crystal	symmetry	system	functional	remark	result
rhombohedral KCu$_4$As$_2$	R$\bar{3}$m, #166	-	r2SCAN	-	formation energy from the elements -0.23 eV/atom
tetragonal gadolinium ditelluride (GdTe$_2$)	P4/nmm, #129	(100) face, top layer GdTe$_2$, then GdTe$_2$	r²SCAN+rVV10	-	local moment on the gadolinium atoms nearest the surface 7.05 μ_B
beta-AgCuPO$_4$(001)	-	top layer Cu, then 2 O, from the bulk band edges	r2SCAN	-	electron affinity χ 5.71 eV
beta-germanium(IV) sulfide	-	F$_\text{S}$ center, site 4e at 0.22 0.04 0.38	DD-RSH-CAM	further charges may be stable	ε(1+/1-) − E$_v$ 2.60 eV; E$_c$ − ε(1+/1-) 1.79 eV
zinc metagermanate ilmenite	-	V$_\text{O}$ center	r²SCAN with HSE06 band edges	further charges may be stable	zero-phonon line (ZPL) for hole capture at q = 0 2.93 eV; E$_{rel}$ (h⁺ capture at q = 0) 1.33 eV; avg. phonon energy (h⁺ capture at q = 0) 41 meV; lower bound on the Huang–Rhys factor S for hole capture in charge state 0 32.2; classical nonradiative hole-trapping barrier (defect charge 0 before capture) 0.48 eV; photoluminescence peak energy for radiative recombination of a valence-band hole with the defect in charge state 0 1.60 eV
(Bi$_{0.875}$As$_{0.125}$)$_2$S$_3$	Pnma, #62	randomly substituted solid solution	r²SCAN+rVV10	-	cell volume per atom 24.9 Å3/atom
InV2O6	C2	(010) surface, ending in V over 2 O, from the bulk band edges	r²SCAN+U	-	ionisation energy 7.68 eV
chalcopyrite-type ZGP	-	V$_\text{Zn}$ center	r²SCAN with HSE06 band edges	further charges may be stable	PL FWHM (300 K, electron capture, initial charge +1) 0.27 eV
monoclinic Ag$_2$CdSiTe$_2$Se$_2$	C2, #5	Fe$_\text{Cd}$ center, in the growth that favours it most	r²SCAN+rVV10 with HSE06 band edges	-	defect formation energy E^f for a mid-gap Fermi level 0.25 eV
monoclinic Sn$_2$TeSe$_6$	C2/m, #12	Sn$_\text{Te}$ center, in the growth that favours it most	r²SCAN+rVV10 with HSE06 band edges	further charges may be stable	defect formation energy E^f for a mid-gap Fermi level 0.07 eV
orthorhombic chrome carbide (Cr$_3$C$_2$)	Cmcm, #63	(100) face, top layer Cr$_3$C$_2$, then Cr$_3$C$_2$	r2SCAN	-	surface formation energy 2.95 J m⁻²
cubic GdBe$_{13}$(110)	Fm$\bar{3}$c, #226	top layer half a plane of GdBe, then Be	r2SCAN	-	perpendicular relaxation of the outermost beryllium atoms away from the slab's central plane 0.01 Å; perpendicular relaxation of the outermost gadolinium atoms away from the slab's central plane -0.07 Å